First-principles data

According to r2SCAN, Sc3MnGa2 (space group Cmmm) has a field gradient Vzz (Mn) of -2.65 ×10²¹ V/m², a field gradient's asymmetry (Mn) of 0.57, a quadrupole coupling size (Mn) of 21.1 MHz, a highest NQR line (Mn) of 6.00 MHz, a field gradient Vzz (Ga) of 1.35 ×10²¹ V/m² and a field gradient's asymmetry (Ga) of 0.43.
According to r2SCAN, SrIrF6 (space group C2/m) has a field gradient Vzz (Sr) of -3.35 ×10²¹ V/m², a field gradient's asymmetry (Sr) of 0.53, a quadrupole coupling size (Sr) of 24.7 MHz and a highest NQR line (Sr) of 4.02 MHz.
At the r2SCAN level, Sc2Zn6Ge3 (space group P-62m) shows a field gradient Vzz (Sc) of -1.39 ×10²¹ V/m², a field gradient's asymmetry (Sc) of 0.00, a quadrupole coupling size (Sc) of 7.42 MHz, a highest NQR line (Sc) of 1.59 MHz, a field gradient Vzz (Ge) of -2.49 ×10²¹ V/m² and a field gradient's asymmetry (Ge) of 0.49.
According to r2SCAN, Sr3Cu2P4 (space group C2/m) has a field gradient Vzz (Cu) of 7.41 ×10²¹ V/m², a field gradient's asymmetry (Cu) of 0.80, a quadrupole coupling size (Cu) of 39.4 MHz and a highest NQR line (Cu) of 21.7 MHz.
At the r2SCAN level, Ba2Ho(BO3)2Cl (space group P2_1/m) shows a field gradient Vzz (Cl) of -1.34 ×10²¹ V/m², a field gradient's asymmetry (Cl) of 0.76, a quadrupole coupling size (Cl) of 2.65 MHz and a highest NQR line (Cl) of 1.45 MHz.
At the r2SCAN level, Y5ScSe6 (space group C2/m) shows a field gradient Vzz (Sc) of 0.27 ×10²¹ V/m², a field gradient's asymmetry (Sc) of 0.12, a quadrupole coupling size (Sc) of 1.42 MHz and a highest NQR line (Sc) of 0.304 MHz.
According to r2SCAN, Zr2CdIn (space group Cmmm) has a field gradient Vzz (Zr) of 5.03 ×10²¹ V/m², a field gradient's asymmetry (Zr) of 0.04, a quadrupole coupling size (Zr) of 21.4 MHz, a highest NQR line (Zr) of 6.42 MHz, a field gradient Vzz (Cd) of -7.57 ×10²¹ V/m² and a field gradient's asymmetry (Cd) of 0.15.
At the r2SCAN+rVV10 level, NaSn3P3 (space group Pmc2_1) shows a field gradient Vzz (Na) of -0.33 ×10²¹ V/m², a field gradient's asymmetry (Na) of 0.32, a quadrupole coupling size (Na) of 0.835 MHz and a highest NQR line (Na) of 0.425 MHz.
At the r2SCAN+rVV10 level, C6H14ClEuN10O7 (space group P-1) shows a field gradient Vzz (Cl) of -1.32 ×10²¹ V/m², a field gradient's asymmetry (Cl) of 0.87, a quadrupole coupling size (Cl) of 2.62 MHz and a highest NQR line (Cl) of 1.46 MHz.
At the r2SCAN+U level, CaLaCr2O6 (space group Pmn2_1) shows a field gradient Vzz (Ca) of -2.20 ×10²¹ V/m², a field gradient's asymmetry (Ca) of 0.31, a quadrupole coupling size (Ca) of 2.17 MHz, a highest NQR line (Ca) of 0.461 MHz, a field gradient Vzz (La) of -11.0 ×10²¹ V/m² and a field gradient's asymmetry (La) of 0.33.
According to r2SCAN, Ca4Au5Ge2 (space group P2/m) has a field gradient Vzz (Ge) of -4.29 ×10²¹ V/m², a field gradient's asymmetry (Ge) of 0.56, a quadrupole coupling size (Ge) of 20.3 MHz and a highest NQR line (Ge) of 3.30 MHz.
According to r2SCAN+rVV10, C10H6N2O6Re2 (space group P2_1/m) has a field gradient Vzz (Re) of -20.0 ×10²¹ V/m², a field gradient's asymmetry (Re) of 0.72, a quadrupole coupling size (Re) of 939 MHz, a highest NQR line (Re) of 260 MHz, a field gradient Vzz (N) of -6.89 ×10²¹ V/m² and a field gradient's asymmetry (N) of 0.52.
At the r2SCAN+rVV10 level, K2AuNbSe4 (space group Fddd) shows a field gradient Vzz (K) of 0.46 ×10²¹ V/m², a field gradient's asymmetry (K) of 0.35, a quadrupole coupling size (K) of 0.671 MHz, a highest NQR line (K) of 0.342 MHz, a field gradient Vzz (Nb) of 2.47 ×10²¹ V/m² and a field gradient's asymmetry (Nb) of 0.20.
At the r2SCAN+U level, Tl2MgVF6 (space group Fm-3m) shows a field gradient Vzz (Tl) of 0.00 ×10²¹ V/m², a field gradient Vzz (Mg) of 0.00 ×10²¹ V/m², a field gradient Vzz (V) of 0.00 ×10²¹ V/m², a field gradient Vzz (F) of 5.82 ×10²¹ V/m² and a field gradient's asymmetry (F) of 0.00.
At the r2SCAN level, Y2Cu2Se (space group R-3m) shows a field gradient Vzz (Se) of -0.94 ×10²¹ V/m² and a field gradient's asymmetry (Se) of 0.00.
At the r2SCAN level, SrPt2GaGe (space group P4/nmm) shows a field gradient Vzz (Sr) of 1.57 ×10²¹ V/m², a field gradient's asymmetry (Sr) of 0.00, a quadrupole coupling size (Sr) of 11.6 MHz, a highest NQR line (Sr) of 1.93 MHz, a field gradient Vzz (Ga) of -2.50 ×10²¹ V/m² and a field gradient's asymmetry (Ga) of 0.00.